DFT results

At the r²SCAN level, substitutional S on Al sites at the (112)[1-10] symmetric tilt grain boundary of θ-phase CuAl2 (Al-site substitution, d = 0.6 Å from the GB plane, GB area per solute 0.83 nm²) (remark: not checked against measurements) shows an E_seg relative to a substitutional site in bulk CuAl2 (negative if bound) of -0.43 eV.